r2SCAN+rVV10 gives orthorhombic ordered Cs0.75K0.25S (Immm) a mean Bader effective charge QB of Cs of 0.78 e, a mean Bader effective charge QB of K of 0.80 e and a mean Bader effective charge QB of S of -0.79 e. DFT (r2SCAN) predicts that orthorhombic Ir2Y3Si2 (Cmcm) has an unscreened Drude plasma frequency ħω_p of 2.88 eV, a smallest principal Drude plasma energy ħω_p of 1.73 eV, a ħω of the lowest plasmon of 15.82 eV, a solar absorptance of an opaque sample of 49 %, a VLT (10 nm film) of 30 % and a spectral width of the indefinite-permittivity range of 0.00 eV. DFT (r2SCAN) gives orthorhombic Ir3Tb2Ge5 (Ibam) a 450 nm reflectance of 43 %, a 550 nm reflectance of 42 %, a 633 nm reflectance of 42 % and a 650 nm reflectance of 43 %. DFT (r2SCAN) gives tetragonal Zn3Pt4Sr2Ge (P-4m2) a spectral width of the indefinite-permittivity range of 0.00 eV and an interband ε2 averaged over 800–2500 nm of 38. DFT (r2SCAN) predicts that monoclinic BeEuKF6 (P2_1/m) has an energy above hull (E_hull) of 0.0 meV atom⁻¹, an atomisation energy per atom of 5.01 eV/atom and a mass per unit volume of 4.26 g cm⁻³. r2SCAN+rVV10 gives monoclinic La6SbAs3Te2 (C2/m) a bare plasma frequency ωpl of 3.31 eV, a root mean square (RMS) electron velocity on the Fermi surface of 6.10 ×10⁵ m/s, a ρ0 × λ of 28.1 ×10⁻¹⁶ Ω m², a minimum plasma frequency of 3.15 eV, a maximum plasma energy ħω_p of 3.44 eV and a figure of merit ρλ along the optimal transport axis of 26.2 ×10⁻¹⁶ Ω m². DFT (r2SCAN) gives Cs2Tl2CdF6 (C2/m) a m*_DOS (electrons) of 1.4 m_0, an effective density of states in the conduction band at 300 K of 4.1e+19 per cm³, a CB1–CB2 separation of 0.45 eV, a mh* of 4.4 m_0, a hole DOS mass mdh of 5.3 m_0 and an effective DOS Nv (T = 300 K) of 3.1e+20 per cm³. DFT (r2SCAN) gives tetragonal BiZnPd14 (P4/mmm) an unscreened Drude plasma frequency ħω_p of 3.82 eV, a smallest principal Drude plasma energy ħω_p of 3.60 eV, a −ε′/ε″ (633 nm) of 0.67, a solar absorptance of an opaque sample of 31 %, a VLT (10 nm film) of 25 % and a spectral width of the indefinite-permittivity range of 0.00 eV.